According to GGA-PBEsol, PbSbAsO6 (P312) has a m_e* of 0.34 m_0.
At the PBE+D3(BJ) level, a 2D form of HfZrN2Cl2 (C2/m) (2-layer stack) shows a m_e* of 0.61 m_0.
At the GGA-PBEsol level, the lutetium scandium tantalum oxide LuSc2TaO7 (C222_1) (remark: doubtful) shows a m_e* of 1.11 m_0.
At the r2SCAN+D3(BJ) level, W3MoS4Te2Se2 (Pm) shows a m_e* of 0.55 m_0.
At the GGA-PBE level, Na4BiSb3Se8 (R-3m) (remark: doubtful) shows a m_e* of 0.23 m_0.
According to LDA, the calcium lead sulfide CaPbS2 (R-3m) has a m_e* of 0.25 m_0.
According to rev-vdW-DF2, a 2D form of lead monoselenide (Cmcm) (1 ML) has a m_e* of 0.12 m_0.
At the GGA-PBEsol level, cadmium gallium oxide (R3m) shows a m_e* of 0.20 m_0.
At the optB88-vdW level, a 2D form of palladium(II) selenite (P2_1/m) (1 ML) (remark: doubtful) shows a m_e* of 1.90 m_0.
At the GGA-PBE level, Ga2AlPAs2 (I-4m2) shows a m_e* of 0.09 m_0.
At the PBE+D3(BJ) level, a sheet of Hf3ZrSSe7 (Cm) (1 layer) shows a m_e* of 0.31 m_0.
At the r2SCAN+D3(BJ) level, a 2D form of HfSSe (P2_1/m) (2-layer stack) (remark: doubtful: the result may have an error that comes from the set-up or the analysis) shows a m_e* of 0.42 m_0.
According to revPBE, InAlO3 (Cm) has a m_e* of 0.25 m_0.
According to LDA, InGa2AlO6 (Cm) has a m_e* of 0.25 m_0.
At the LDA level, Sn8Se5S3 (Cm) shows a m_e* of 0.20 m_0.
According to PBEsol+D3, a 2D form of HgSbS3 has a m_e* of 0.36 m_0.